Within HSE06 (CP2K, on relaxed structures), Si migration along the Si⁰–Si²⁺–O path at a rough Si(001)/SiO2 interface (entry 18, Si–Si bond length 2.34 Å, Si–O–Si bond angle 140°) is found to have an E_f (relative to the atom in c-Si) of 3.94 eV.
Ga substituting for Si in the film (site 1, 2 Ge and 2 Si neighbors) of the amorphous Ti0.50(Si,Ge)0.50/Si0.5Ge0.5 contact (sample 11) was studied in r²SCAN (our DFT code, on VASP's structure, k points: 4), where its bulk-to-site segregation energy equals -0.54 eV and its ΔΦ_Bn equals 0.096 eV.
Within r²SCAN (VASP, free layers: 2, k points: 12, layers: 4), oxygen on a monolayer of Re on Cu on Re(0001) is found to have an energy of adsorption of oxygen at 1/4 ML surface coverage of -3.74 eV and a perpendicular O–substrate stretch at θ = 1/4 ML of 523 1/cm.
Within HSE06 + spin-orbit coupling, sample 2 of the contact of amorphous Ti0.50(Si,Ge)0.50 on Si0.5Ge0.5 with Ge replaced by P at plane 2, site 1 (2 Ge and 2 Si neighbours) is found to have a bulk-to-site segregation energy of -0.64 eV and a ΔΦ_Bn of -0.089 eV.
the sulfur jump along the Si(IV)-O-Al linkage (Al replacing Si(IV), site 3, Si-O-Si bond angle 123°) in model A of amorphous SiO2 strained by -2.1% with a net charge of -1 was studied in r²SCAN (CP2K, relaxed, cutoff ry: 1600, force limit: 0.015), where its net energy change on hopping equals 0.120 eV.
Within r²SCAN (VASP, on a learned potential's structure, cutoff ev: 450, mesh ang: 32, semicore: True), the O-doped Mo Σ3(112) grain boundary (interstitial site 1, 2-fold supercell) is found to have a per-defect segregation energy of -1.52 eV.
Within r²SCAN, a Σ9(114) grain boundary in Cu is found to have a GB energy of 0.732 J m⁻², a grain boundary excess volume of 0.153 angstrom and an area-specific resistance of 0.111 fΩ m².
Within ωB97M-V (PySCF), an isolated H2(H3C)Si–OCH3 molecule is found to have a reaction energy with an F atom of -1.761 eV.
the As-for-Si substitution in layer 4 of a-Ti0.50(Si,Ge)0.50/Si0.5Ge0.5 interface sample 7 (site 1, NN: 3 Ge + 1 Si) was studied in HSE06 + spin-orbit coupling, where its bulk-to-site segregation energy equals -0.58 eV and its ΔΦ_Bn equals -1.21 eV.
P for Si in plane 4 (site 4, with 4 Si as neighbours) at a contact of amorphous Ti0.50Si0.50 on Si, sample 14 was studied in HSE06 + spin-orbit coupling, where its bulk-to-site segregation energy equals -0.39 eV and its ΔΦ_Bn equals -0.520 eV.
a Σ11(113) molybdenum grain boundary with one atom removed from each of its large-volume and small-volume sites was studied in LDA (SIESTA, on a learned potential's structure, single-ζ), where its area-specific resistance equals 0.767 fΩ m².
Within r²SCAN (VASP, on a learned potential's structure, cutoff ev: 450, mesh ang: 32), a Σ3(112) grain boundary in Cu with S in hole 1 and O for its tight atom is found to have a per-defect segregation energy of -0.7 eV.
F hopping along O-Si⁴⁺-O at a Si(111)/SiO2 interface, model A (around 16: Si-O-Si 139° and 152°) at -2.4% strain with charge -1 was studied in HSE06 (remark: the structure didn't stay intact), where its formation energy referenced to the atom in crystalline Si and the host in the same charge state equals -0.68 eV.
oxygen on a monolayer of Rh on Ir(111), after 30 L of O2 at 400 K was studied in the mean of r²SCAN and BEEF-vdW, where its E_ads of the last O atoms equals -1.51 eV and its integral adsorption energy per O atom equals -1.74 eV.
Within r²SCAN, a Σ = 19 (331) boundary in copper with one oxygen atom in each of interstices 1 and 2 is found to have a grain boundary excess volume of 1.16 angstrom and an area-specific resistance of 0.642 fΩ m².
Within r²SCAN (VASP, cutoff ev: 450, mesh ang: 32), a Σ9(221) grain boundary in Co with N in hole 1 is found to have a per-defect segregation energy of -0.67 eV.
substitutional Sb on Si site 4 of plane 2, with 4 Si nearest neighbors, in sample 2 of an amorphous Pt0.50Si0.50 contact to Si was studied in HSE06 + spin-orbit coupling, where its bulk-to-site segregation energy equals -1.06 eV and its ΔΦ_Bn equals -0.376 eV.
Within CCSD(T) (Psi4, basis: cc-pV(T+d)Z), the reaction in which CHCl inserts into the bond between H3Si and SiH3 is found to have a Δ_rE of -376.33 kJ mol⁻¹.
Within HSE06 (VASP, layers: 4), O2 on Ni(111) with 1/2 ML O* is found to have an O2 dissociation barrier height of 2.81 eV, a dissociative adsorption energy of O2 of 0.65 eV and a surface work function φ prior to O2 adsorption of 7.08 eV.
oxygen adsorbed on +1%-strained Co(0001) with a subsurface Ni layer was studied in r²SCAN (VASP, free layers: 3, k points: 12, layers: 6), where its energy of adsorption of oxygen at 1/4 ML surface coverage equals -2.96 eV.
the reaction in which SiHCl inserts into the bond between ClH2Si and SiH2Cl was studied in CCSD(T) at the basis limit, where its insertion barrier ΔE‡ equals 15.33 kJ mol⁻¹ and its Δ_rE equals -187.87 kJ mol⁻¹.
Within r²SCAN, the Mo Σ17(530) GB with C substituted for Mo at the loose site is found to have a per-defect segregation energy of -2.18 eV, a GB energy of 0.86 J m⁻², a grain boundary excess volume of 0.375 angstrom and an area-specific resistance of 0.823 fΩ m².
the reaction in which BF inserts into the bond between H3Ge and OH was studied in CCSD(T) at the basis limit, where its complex binding energy equals 5.93 kJ mol⁻¹, its insertion barrier ΔE‡ equals 12.39 kJ mol⁻¹ and its Δ_rE equals -305.65 kJ mol⁻¹.
As diffusion along Si²⁺-NH-Si⁴⁺ (NH replacing O) at a rough Si(001)/SiO2 interface (across 6, Si-O-Si angle 132°) was studied in HSE06, where its activation energy for migration equals 1.72 eV.
oxygen on W(110) at -3% strain was studied in BEEF-vdW (VASP, free layers: 4, k points: 12, layers: 7), where its energy of adsorption of oxygen at 1/4 ML surface coverage equals -3.80 eV.
substitutional In on Si site 1 (6 Ti and 2 Si neighbors) in the film of the amorphous Ti0.50Si0.50/Si contact (sample 11) was studied in r²SCAN, where its extra volume due to the impurity atom equals 3.59 Å³, its remaining energy difference once the dopant is removed equals 0.00080 eV and its absolute value of the volume change that persists after the dopant is removed equals 0.076 Å³.
Within r²SCAN, the O-substituted (21-30) grain boundary of Ru (small-volume site) is found to have a grain boundary excess volume of 0.402 angstrom and an area-specific resistance of 0.847 fΩ m².
Within the mean of r²SCAN and BEEF-vdW, O* on the Ru(0001)-supported Rh monolayer is found to have an energy of adsorption of oxygen at 1/4 ML surface coverage of -1.86 eV, a perpendicular O–substrate stretch at θ = 1/4 ML of 466 1/cm and a ΔE_swap of the top two layers with O adsorbed of -0.065 eV per atom.
Within r²SCAN, the Cu Σ9(221) GB containing interstitial S at site 1, interstitial C at site 3, a loose-site Cu vacancy and a tight-site S substitution is found to have a grain boundary excess volume of 2.38 angstrom and an area-specific resistance of 2.223 fΩ m².
the reaction in which SiH2 inserts into the bond between H3Si and OSiH3 was studied in CCSD(T) (PySCF, jul-cc-pV(D+d)Z), where its insertion barrier ΔE‡ equals -17.37 kJ mol⁻¹.
Within r²SCAN (VASP, unrelaxed, k points: 2, spin: False), B for Si in plane 1 (site 1, with 3 Co and 2 Si as neighbours) at a contact of amorphous Co0.50Si0.50 on Si, sample 1 is found to have a bulk-to-site segregation energy of -0.59 eV and a ΔΦ_Bn of 0.01 eV.
Within r²SCAN (our DFT code, on a learned potential's structure, mesh ang: 46), a (31-40)-plane grain boundary in elemental Ru is found to have a GB energy of 1.99 J m⁻².